{"formula": "I loss from SiBrI* to give SiBr* and I* on the Si-terminated (210) facet of TiSi (axis convention b < c < a)", "xc": "RPBE//rev-vdW-DF2", "activation energy from the adsorbed reactant [eV]": 0.15}
{"formula": "Pca2₁ Hf0.5Zr0.5O2 with 12.5% La on cation sites and 6.25% F on anion sites", "case": "stress-free, single Hf14Zr14La4O60F4 special quasirandom structure, lowest-barrier path found without constraints for polarization reversal in 32 formula units", "xc": "HSE06 on r2SCAN+rVV10 geometries", "calculated bandgap (at the transition state) [eV]": 5.67}
{"formula": "fluorinated wurtzite ZnO(10-10), with 11.9 F per nm²", "case": "reaction Zn* + 2 F* + Sn(acac)2(g) → Zn vacancy + ZnF(acac)(g) + SnF(acac)(g) at a top Zn atom (originally bonded to 4 F and 1 O), 1.34 nm² cell", "xc": "rev-vdW-DF2//r2SCAN+rVV10", "remark": "r2SCAN+rVV10 missed its lab check on which materials etch; the surface is metastable, as it has a lower form", "ΔE_rxn per atom removed (overall reaction) [eV]": 1.57}
{"formula": "amorphous HfO2 with 6.7 OH per nm²", "case": "butanethiol adsorbed, 1.19 nm² cell, gas at 10 Pa", "xc": "transition-state theory on optB88-vdW//r2SCAN+rVV10", "remark": "not checked against measurements; one patch of a glass that a learned potential made", "log10(equilibrium coverage) of the molecularly adsorbed species at 250 °C, as a fraction of sites and with reactions neglected": -3.3}
{"formula": "Ru(EtCp)2 adsorbed on bare bixbyite Y2O3(111)", "case": "undissociated, 0.52 molecules/nm²", "xc": "HSE06-D3//r2SCAN+rVV10", "remark": "not checked against measurements", "adsorption energy, defined as E(adsorbate/surface) − E(surface) − E(free adsorbate) [eV]": -1.61}
{"formula": "gas-phase reaction SnF4 + NH3 → SnF3(NH2) + HF", "xc": "r2SCAN-D4//PBE0-D3(BJ)", "remark": "not checked against measurements", "ΔH(298 K) of reaction [kJ/mol]": 28.8}
{"formula": "interstitially incorporated Nb in amorphous Ru50Ta50", "case": "inserted into the largest voids, then relaxed, average over sites", "xc": "PBEsol on r2SCAN geometries", "remark": "not checked against measurements; a learned potential made the glass", "solution energy with bulk niobium as the reference state [eV]": 0.68}
{"formula": "reaction CH2FI(g) → CH2I(g) + F(g)", "xc": "PBE0-D3(BJ)//ωB97X-D3(BJ)", "remark": "not checked against measurements", "energy required to break the bond at T = 0 K [eV]": 4.51}